Simulation summary

interstitial O near the interface of amorphous Al2O3 on amorphous In3GaZn2O8, 7.3 Å into the amorphous In3GaZn2O8 from interface 2, bonded to 1 In + 1 O + 1 Zn at charge +2, bonded to 2 In + 2 Zn at charge -2 by DFT-HSE06 (remark: one site in one model; not converged with the cell's size; this method missed its lab check) -> +2/0 trap level above the valence band edge of amorphous In3GaZn2O8 1.07 eV, Ec − E(+2/0), amorphous In3GaZn2O8 1.20 eV, +2/0 trap level above the valence band edge of amorphous Al2O3 1.52 eV, Ec − E(+2/0), amorphous Al2O3 3.91 eV